crystal, symmetry, method, result
Ca4FeMn2C5, C2/m, PBEsol, Voigt-Reuss-Hill Poisson ratio ν_VRH 0.306; polycrystalline longitudinal sound velocity 6.163 km/s; polycrystalline shear wave velocity 3.261 km/s; θD from elastic constants 432.4 K
Sc4Ge3, I-43d, PBEsol, Voigt-Reuss-Hill Poisson ratio ν_VRH 0.243
Mn3FeB3C, Pm, PBEsol, Voigt-Reuss-Hill Poisson ratio ν_VRH 0.284; polycrystalline longitudinal sound velocity 8.597 km/s; polycrystalline shear wave velocity 4.725 km/s; θD from elastic constants 789.5 K
MgCrAlO4, Imma, PBEsol, Voigt-Reuss-Hill Poisson ratio ν_VRH 0.366; polycrystalline longitudinal sound velocity 7.956 km/s; polycrystalline shear wave velocity 3.652 km/s; θD from elastic constants 572.0 K